DFT results

Task: estimate the r²SCAN+rVV10 result for lone silver adatom on suspended monolayer graphene with a carbon monovacancy (at the site of strongest binding).
Answer: distance from the sheet's mid-plane 1.69 Å, Ag Bader charge 0.47 e, Hirshfeld magnetic moment of Ag 0.15 μB, total magnetization 1 μB and d_min(Ag–C) 2.17 Å

Q: What does r²SCAN+rVV10 give for one Sb atom on free-standing pristine monolayer h-BN (where it lands) (remark: this method missed its lab check)?
A: The distance from the sheet's mid-plane is 3.50 Å.

Task: estimate the r²SCAN+rVV10 result for Ir adatom on a free-standing 1T-PtS₂ monolayer with a nearest-neighbour S divacancy across the layer, one vacancy in the top and one in the bottom face (saddle-point geometry for through-sheet diffusion).
Answer: distance from the sheet's mid-plane 0.55 Å, Ir Bader charge 0.23 e, Hirshfeld magnetic moment of Ir 0.51 μB, total magnetization 1 μB, d_min(Ir–S) 2.22 Å and d_min(Ir–Pt) 2.42 Å

Q: What does r²SCAN+rVV10 give for one Ga atom on free-standing pristine hexagonal bilayer SiO2 (where it lands) (remark: this method missed its lab check)?
A: The distance from the sheet's mid-plane is 3.30 Å.

Q: What does r²SCAN+rVV10 give for one Na atom on free-standing monolayer 1T-PtSe2 with two Se vacancies, one in each face and as close as they can be (at the transition state for passing through)?
A: The distance from the sheet's mid-plane is 0.70 Å, the Na Bader charge is 0.82 e, the Hirshfeld magnetic moment of Na is 0.01 μB, the total magnetization is 1 μB, the d_min(Na–Pt) is 2.65 Å and the d_min(Na–Se) is 3.00 Å.

Task: estimate the rev-vdW-DF2 result for one Na atom on free-standing pristine monolayer 1H-NbS2 (where it lands) (remark: the same calculation in r2SCAN+rVV10 missed its lab check).
Answer: distance from the sheet's mid-plane 3.54 Å

Q: What does r²SCAN+rVV10 give for lone tungsten adatom on suspended monolayer graphene with a carbon monovacancy (saddle-point geometry for through-sheet diffusion)?
A: The distance from the sheet's mid-plane is 0.41 Å, the W Bader charge is 1.53 e, the Hirshfeld magnetic moment of W is 1.39 μB, the total magnetization is 2 μB, the d_min(W–C) is 1.85 Å and the distortion energy of the sheet is 3.71 eV.

Task: estimate the r²SCAN+rVV10 result for one Hf atom on free-standing monolayer h-BN with a six-atom hole (one ring) (where it lands) (remark: this method missed its lab check).
Answer: distance from the sheet's mid-plane 0.00 Å

Task: estimate the r²SCAN+rVV10 result for one Ru atom on an ideal, vacancy-free hexagonal bilayer SiO₂ film (free-standing) (at the relaxed adatom position) (remark: this method missed its lab check).
Answer: distance from the sheet's mid-plane 2.55 Å

Q: What does r²SCAN+rVV10 give for one W atom on an ideal, vacancy-free hexagonal bilayer SiO₂ film (free-standing) (at the site of strongest binding) (remark: a lower site may be missing)?
A: The distance from the sheet's mid-plane is 2.54 Å, the W Bader charge is 1.20 e, the Hirshfeld magnetic moment of W is 1.85 μB, the total magnetization is 2 μB, the d_min(W–O) is 1.92 Å and the d_min(W–Si) is 2.49 Å.

Task: estimate the r²SCAN+rVV10 result for one Ca atom on defect-free freestanding single-layer 1H-WS₂ (at the relaxed adatom position) (remark: this method missed its lab check).
Answer: distance from the sheet's mid-plane 3.61 Å

Task: estimate the r²SCAN+rVV10 result for one Ag atom on free-standing monolayer h-BN with a single B vacancy (at the transition state for passing through).
Answer: distance from the sheet's mid-plane 0.01 Å, Ag Bader charge 0.92 e, Hirshfeld magnetic moment of Ag 0.00 μB, total magnetization 0 μB, d_min(Ag–N) 1.93 Å and d_min(Ag–B) 2.31 Å